DFT results

cubic krypton (Im-3m), at 1.5 GPa | r²SCAN+D3(BJ) | mean atomic volume: 37.7 Å³/atom
tetragonal GaSc5P6 (P4/mmm) | PET-OMAD-S (machine-learned potential) (remark: without LO-TO splitting) | maximum zone-center phonon frequency (no LO-TO splitting): 324 cm⁻¹
tetragonal NiHfSr2O6 (P4/mmm), P4/mmm order with 33% unlike pairs | PBEsol+SOC (remark: doubtful) | net magnetization: 0.07 Bohr magnetons per atom
YHf2Al4 (I4/mmm) | MACE-MPA-0 (machine-learned potential) | mean atomic volume: 19.8 Å³/atom
trigonal Pt3S2Se2Te2 (P3m1), +1.5% uniaxial strain along [11-20] | LDA | mean density of states in a window of roughly ±0.2 eV centred on E_F: 0.277 states/eV per atom
Cu12Zn3Sn (P4/mmm), at 8 GPa | r²SCAN | ΔV/V: -4.855 %
orthorhombic Al3Ta2 (Cmcm), at 5 GPa | OFR2 | mean density of states in a window of roughly ±0.2 eV centred on E_F: 0.566 states/eV per atom
rhombohedral ZrHf5S3 (R3) | LDA | mean atomic volume: 18.4 Å³/atom
trigonal BiZr6Ti (P-3) | r²SCAN+D3(BJ)-ATM | mean density of states in a window of roughly ±0.4 eV centred on E_F: 1.278 states/eV per atom | energy relative to the ordered Pm-3 structure: -0.634 meV per atom
V2Cu (Fmmm), +0.8% biaxial strain in the (001) plane | optB88-vdW | mean density of states in a window of roughly ±0.2 eV centred on E_F: 0.847 states/eV per atom | mean carrier speed at the Fermi energy: 3.345 10⁵ m/s
FeIr7 (Fm-3m) | PBEsol | mean atomic volume: 13.8 Å³/atom
monoclinic ruthenium tetraoxide (C2/c), at 1 GPa | HSE06+D3 | longest Ru–neighbour distance in the first coordination sphere: 1.669 angstrom | ΔV/V: -7.522 %
tetragonal MoTi4HfSi4 (P4/m), -1.2% uniaxial strain along [110] | MACE-MPA-0 (machine-learned potential) | mean atomic volume: 15.4 Å³/atom
cubic TlRhNbLi (F-43m) | r²SCAN | c44: 74.73 GPa | ν (Hill average): 0.332 | polycrystalline longitudinal sound velocity: 4.579 km s⁻¹ | shear sound speed (polycrystalline): 2.297 km s⁻¹ | Debye temperature from elastic constants: 304.0 K
triclinic C7H6N4Te3 (P-1) | GW (G0W0 from PBEsol) | calculated E_g: 2.32 eV
tetragonal Ti2Ca2O5 (P4/mmm), on the lattice of Sr2Ti2O5 | PBEsol+DMFT | largest long-lived d-shell local moment in the paramagnetic state: 0.203 μB | highest instantaneous on-site magnetic moment of the d electrons: 1.318 μB | quasiparticle mass enhancement: 1.320
monoclinic Tl4Hg2SeO (P2/m) | r²SCAN (remark: doubtful: it relaxed to a cell whose proportions differ from the given one's by over 8%) | polycrystalline shear modulus in the Voigt-Reuss-Hill approximation: 5.70 GPa | E_VRH: 15.26 GPa | ν (Hill average): 0.340 | polycrystalline longitudinal sound velocity: 1.605 km s⁻¹ | shear sound speed (polycrystalline): 0.791 km s⁻¹ | Debye temperature from elastic constants: 85.14 K
Pb6SiO8 (F-43m) | PBEsol | formation enthalpy: -1.49 eV atom⁻¹
orthorhombic C2Cl4N3As (Cmcm) | rVV10 | formation enthalpy: -0.06 eV atom⁻¹
monoclinic Rh5Ge (C2/m) | RPA@r²SCAN (remark: doubtful: it includes the strain energy of another functional's geometry) | formation enthalpy: -0.14 eV atom⁻¹
tetragonal CuKSe (P4/nmm) | HSE06 | conduction-band effective mass: 0.19 m_0
orthorhombic InHg2AgS4 (Pmn21) | MACE-MPA-0+D3(BJ) (machine-learned potential) | mean atomic volume: 25.3 Å³/atom
tetragonal AuBSe2 (I-42d) | RPA@r²SCAN (remark: doubtful: it includes the strain energy of another functional's geometry) | formation enthalpy: 0.01 eV atom⁻¹
monoclinic Zn2CsI5 (C2) | HISS+SOC | conduction-band effective mass: 0.36 m_0
monoclinic bismuth trisulfide (P21/c) | r²SCAN+D3(BJ) | ρ: 6.719 g/cm^3 | average nearest-neighbor distance ⟨d_NN⟩: 2.623 angstrom | length of lattice vector a: 3.942 angstrom | b-axis length: 9.706 angstrom | lattice parameter c: 13.86 angstrom | conventional unit cell angle β: 106.5 ° [lab value: Bi2S3 (Pnma): density 7 g/cm³]
SC16 gallium monoarsenide, -4.5% uniaxial strain along [111] | r²SCAN | calculated E_g: 0.00 eV [lab value: GaAs (phase not stated): band gap 1.43 eV (low-temperature grown)]
trirutile-type Bi2MgO6 | r²SCAN | formation enthalpy: -1.42 eV atom⁻¹
In2NiO4 spinel, spins ferromagnetic | r²SCAN | formation enthalpy: -1.46 eV atom⁻¹
rhombohedral SnU (R-3m), +1.6% uniaxial strain along [0001] | r²SCAN | net magnetization: 1.19 Bohr magnetons per atom
rhombohedral PdSrCl6 (R-3m) | PBEsol+DMFT | calculated E_g: 1.40 eV
tetragonal AlTaGe (I4mm), on the lattice of WAlGe | PBEsol+SOC | calculated E_g: 0.00 eV
orthorhombic LuGaO3 (Cmcm) | SevenNet-0 (machine-learned potential) | mean atomic volume: 10.7 Å³/atom